GGA-PBE run on tetragonal CdHg4Te5 [I-4m2, tetragonal], (100)-oriented surface, 4.7 Å thick film finished: mean distance to the closest neighbouring atom = 2.793 Å, slab thickness d between the centres of the outermost atoms = 2.925 Å, minimum interatomic distance = 2.790 Å
GGA-PBE run on orthorhombic TaTiO4 [Cmmm, orthorhombic], (010)-oriented surface, 6.8 Å thick film finished: mean distance to the closest neighbouring atom = 1.955 Å, slab thickness d between the centres of the outermost atoms = 6.285 Å, minimum interatomic distance = 1.916 Å
r²SCAN run on Si2N2O [Cmc21], (110) surface, 18.9 Å film finished: mean distance to the closest neighbouring atom = 1.655 Å, slab thickness d between the centres of the outermost atoms = 17.16 Å, minimum interatomic distance = 1.596 Å
PBE+D3(BJ) run on trigonal ZrSeTe [P3m1, trigonal], atomically thin sheet, number of layers: 3 finished: mean distance to the closest neighbouring atom = 2.747 Å, thickness between the outermost atoms = 16.12 Å, average layer spacing d_avg = 6.348 Å
GGA-PBE run on tetragonal YIrCoSi2 [I-4m2, tetragonal], (100)-oriented surface, 4.0 Å thick film finished: mean distance to the closest neighbouring atom = 2.367 Å, slab thickness d between the centres of the outermost atoms = 3.176 Å, minimum interatomic distance = 2.299 Å
GGA-PBE run on ZrSn2S6, atomically thin sheet finished: mean distance to the closest neighbouring atom = 2.595 Å, thickness between the outermost atoms = 2.938 Å, unit-cell edge length a = 6.428 Å, average distance from Sn to its 6 nearest neighbors = 2.593 Å
GGA-PBEsol run on trigonal BaSrGa3Al [P3m1, trigonal], (11-20)-oriented surface, 8.8 Å thick film finished: mean distance to the closest neighbouring atom = 2.810 Å, slab thickness d between the centres of the outermost atoms = 6.861 Å, minimum interatomic distance = 2.517 Å
GGA-PBEsol run on hexagonal Hf2S [P6_3/mmc, hexagonal], (10-10)-oriented surface, 8.7 Å thick film finished: mean distance to the closest neighbouring atom = 2.545 Å, slab thickness d between the centres of the outermost atoms = 7.473 Å, minimum interatomic distance = 2.497 Å
GGA-PBEsol run on hexagonal KMo3Te3 [P6_3/m, hexagonal], (0001)-oriented surface, 6.8 Å thick film finished: mean distance to the closest neighbouring atom = 2.775 Å, slab thickness d between the centres of the outermost atoms = 4.787 Å, minimum interatomic distance = 2.432 Å
GGA-PBEsol run on rock-salt NaCl [Fm-3m, cubic], (110)-oriented surface, 4.0 Å thick film finished: mean distance to the closest neighbouring atom = 2.635 Å, slab thickness d between the centres of the outermost atoms = 2.070 Å, minimum interatomic distance = 2.635 Å
GGA-PBEsol run on Sc2In, (10-10)-oriented film, ~9 Å thick, outermost Sc replaced by La finished: mean distance to the closest neighbouring atom = 2.966 Å, thickness between the outermost atoms = 8.110 Å, dNN between a substituted site and the rest of the film = 3.153 Å
GGA-PBEsol run on MoPt2-type VNi2, (001)-oriented surface, 3.8 Å thick film finished: mean distance to the closest neighbouring atom = 2.497 Å, slab thickness d between the centres of the outermost atoms = 2.533 Å, minimum interatomic distance = 2.497 Å